Simulation summary

- an N dangling bond (backed by two Si) near the interface of SiO2 on Si3N4, 3.7 Å into the amorphous Si3N4 from interface 2: r²SCAN (remark: one site in one model; shallow levels aren't counted) stable charge state at the a-Si₃N₄ VBM 0.00 e, equilibrium defect charge in the n-type limit, EF = EC of amorphous Si₃N₄ -1 e